Calculated properties

* monoclinic tantalum(V) oxide (Ta2O5) (Cm, No. 8), Hf_{Ta} center, site 2a at 0.48 0 0.45: HSE (0/+) defect level above the top of the valence band 0.24 eV, (0/+) defect level below the bottom of the conduction band 4.39 eV, (−/0) defect level above the top of the valence band 0.84 eV, (−/0) defect level below the bottom of the conduction band 3.80 eV
* orthorhombic silver copper sulfide (AgCuS) (Pnma, No. 62), (001) surface, Cu-terminated, with Ag beneath, from the bulk band edges: HSE ionization energy 5.34 eV
* antifluorite magnesium silicide, Sc_{Mg} center, in the growth that favours it most: r²SCAN with HSE06 band edges (remark: further charges may be stable) midgap formation energy 0.41 eV
* orthorhombic ZnAlON (Pmc2_1, No. 26), S_{N} center: r²SCAN with HSE06 band edges (0/+) defect level above the top of the valence band 3.40 eV, (0/+) defect level below the bottom of the conduction band 0.05 eV
* orthorhombic KNaTe (Pnma, No. 62), H_{i} center: r²SCAN+rVV10 with HSE06 band edges full width at half maximum of the emission band at 300 K for hole capture at charge -1 0.46 eV
* monoclinic Sr2GaSiP (P2_1/m, No. 11), N_{Si} center: HSE (remark: further charges may be stable) (−/+) defect level above the top of the valence band 0.36 eV, (−/+) defect level below the bottom of the conduction band 0.08 eV
* rhombohedral ScIn(BO3)2 (R-3, No. 148), V_{Sc} center: r²SCAN with HSE06 band edges photoluminescence linewidth at 300 K for recombination of a conduction-band electron with the defect in charge state -2 0.82 eV
* (100) monoclinic SrTi2O5 surface (C2, No. 5), O-terminated, with Sr beneath, from the bulk band edges: HSE electron affinity χ 3.89 eV
* SrCuSeF (P4/nmm), Cu vacancy, in the growth that favours it most: r²SCAN with HSE06 band edges formation energy in the 0 charge state with the Fermi level at the valence band maximum 0.50 eV, formation energy in the -1 charge state with the Fermi level at the valence band maximum 0.61 eV
* cubic magnesium phosphide, O_{P} center, site 24d at 0.27 0 0.25: r²SCAN with HSE06 band edges zero-phonon line for hole capture in charge state 0 1.99 eV, lattice reorganization energy λ (h⁺ capture, initial q = 0) 0.65 eV, ⟨ħω⟩ (h⁺ capture, initial q = 0) 35 meV, lower limit of the Huang-Rhys parameter for hole capture at q = 0 18.5, classical hole capture barrier (q = 0) 0.69 eV, vertical emission energy for radiative hole capture by the 0 state 1.34 eV
* orthorhombic barium metatantalate (BaTa2O6) (Pmma, No. 51), (001) surface, terminated by half a plane of O, with O beneath: r²SCAN calculated Eg(surface) 2.94 eV
* Bi5Nb2O12 (C2/m), (10-1) surface, ending in O over O and Bi, from the bulk band edges: HSE ionization energy 3.89 eV